Simulation summary

- Bi-substituted SiGe (F-43m, 3.12% Bi occupancy on the Ge site, 7.3×10²⁰ cm⁻³), ordered alloy, neutral dopants in a periodic supercell, undoped r2SCAN lattice parameters, without SOC: r2SCAN (remark: the same calculation in HSE06 missed its lab check) computed ΔEg (undoped host, same electron density, jellium background) -0.008 eV, electron optical effective mass (undoped host, same electron concentration, jellium background) 0.369 m_e, unscreened plasma frequency of the undoped host with the same number of electrons in a jellium background 1.65 eV
- the reaction CHNH2* → NH2* + CH* on Ru/Si-terminated CsCl-type RuSi(110): rev-vdW-DF2 (remark: not checked against measurements) ΔEr (each adsorbed species calculated separately) 0.05 eV